Q: What does r²SCAN give for a neutral indium-on-arsenic antisite defect (site 2 of 3) in InAl$_{4}$As$_{3}$Sb$_{2}$ (space group #8) (30-atom cell) (remark: doubtful: the moment doesn't fit the electron count, so bands are partly filled on this k-mesh)?
A: The total spin magnetic moment of the cell is 0.999 μ_B and the largest local spin magnetic moment μ$_{spin}$ is 0.123 μ_B.

Q: What does optB88-vdW give for an iridium-for-titanium substitution in hexagonal zinc metatitanate (12.5% Ir)?
A: The total spin magnetic moment of the cell is 0.999 μ_B and the largest local spin magnetic moment μ$_{spin}$ is 0.574 μ_B.

Task: estimate the Hartree-Fock result for a selenium-for-germanium substitution in orthorhombic copper metagermanate (25% Se) (remark: not the ground state).
Answer: total spin magnetic moment of the cell 4 μ_B and largest local spin magnetic moment μ$_{spin}$ 0.940 μ_B

Task: estimate the r2SCAN+rVV10 result for a neutral Ti-on-Hf antisite (site 2 of 2) in Hf2TiVO8 (space group Pmmm) (36-atom cell).
Answer: total spin magnetic moment of the cell 3 μ_B and largest local spin magnetic moment μ$_{spin}$ 0.911 μ_B